Crystal & Symmetry & Case & Functional & Remark & Total energy per atom referenced to zero strain [meV per atom] \\
\hline
SnCSi2O8 & #5 & -2.25% biaxial strain parallel to (001) & PBEsol0 & doubtful: it includes the strain energy of another functional's geometry & -1.828 \\